{"compound": "Cd2Ge2Sb3P", "space_group": "C2", "method": "r2SCAN+rVV10", "ΔE for the lowest-energy site swap of two unlike atoms [eV]": 0.69}
{"compound": "BaLaCuTe3", "space_group": "Pnma, no. 62", "method": "derived from a search for surface states (r2SCAN+rVV10)", "remark": "may differ on a face or cut of like energy", "semilocal Eg(surface)/Eg(bulk) [%]": 63}
{"compound": "monoclinic Nb6C5", "space_group": "C2/m", "system": "(131) surface", "method": "BEEF-vdW, on RPBE's structures", "BEEF-vdW hydrogen adsorption energy E_ads [eV]": -0.50, "BEEF-vdW-computed energy of adsorption for OH [eV]": -0.87, "ΔΔE_ads(H − OH) from DFT with BEEF-vdW [eV]": 0.37}
{"compound": "NiAs-type PdTe", "system": "(10-10)-oriented surface", "method": "DFT-r2SCAN", "work function [eV]": 4.93}
{"compound": "Cu2ZnSiO4", "space_group": "Pc, no. 7", "method": "DFT-r2SCAN", "average volume per atom [Å^3/atom]": 11.2}
{"compound": "Ti5In2C3", "space_group": "R-3m, no. 166", "method": "DFT-r2SCAN", "elongation of the equilibrium crystal shape": 1, "flatness of the equilibrium crystal habit": 1.01, "dominant facet family's share of the equilibrium crystal shape (ECS) area [%]": 38, "⟨γ⟩_Wulff [J m-2]": 1.957, "E_form (5 nm NP) [eV/atom]": -0.623, "sphericity of the equilibrium crystal shape": 0.91}
{"compound": "Pr6ZnN4", "space_group": "Cmcm, no. 63", "method": "DFT-r2SCAN", "formation energy [eV/atom]": -1.14}
{"compound": "Ti3PbB", "space_group": "Pm-3m, no. 221", "method": "DFT-r2SCAN", "average volume per atom [Å^3/atom]": 16.3}
{"compound": "AgCuHgSiSe4", "space_group": "I-4, no. 82", "system": "(102)-oriented surface", "method": "DFT-r2SCAN", "specific surface energy [J m-2]": 0.34}
{"compound": "Fe2Rh5Ge", "space_group": "Pbam, no. 55", "system": "(010)-oriented surface", "method": "DFT-r2SCAN", "specific surface energy [J m-2]": 2.17}
{"compound": "TiTa2Se4", "space_group": "C2/m, no. 12", "method": "r2SCAN+rVV10", "B0 [GPa]": 99}
{"compound": "CuCd8Sb15", "space_group": "P1", "system": "(210) surface", "method": "r2SCAN+rVV10", "remark": "perhaps lowered by a distortion", "specific surface energy [J m-2]": 0.47}
{"compound": "Ta2Te3", "space_group": "C2/m, no. 12", "method": "optB86b-vdW", "magnetization M [μB/atom]": 0.00}
{"compound": "Mg3BN3", "space_group": "P4/mmm, no. 123", "method": "DFT-r2SCAN", "flatness of the equilibrium crystal habit": 1, "dominant facet family's share of the equilibrium crystal shape (ECS) area [%]": 58, "⟨γ⟩_Wulff [J m-2]": 1.12, "E_form (5 nm NP) [eV/atom]": -0.877, "sphericity of the equilibrium crystal shape": 0.806}
{"compound": "V2O3", "space_group": "C2/c, no. 15", "system": "(100)-oriented surface", "method": "r2SCAN+U", "E_vac − E_VBM [eV]": 4.29}
{"compound": "wolframite-type FeWO4", "method": "DFT-HSE06", "computed Eg^dir [eV]": 2.00, "computed band gap with SOC [eV]": 1.97}